DFT results

## V2Nb4C3N3 (space group P3m1, no. 156), biaxial ε∥ = +2%, (11-20) plane
PBEsol results
out-of-plane strain normal to (11-20): -1.587 %

## Pt2HfSe6 (space group C2/m, no. 12)
HSE06@PBE results
calculated smallest direct gap: 1.233 eV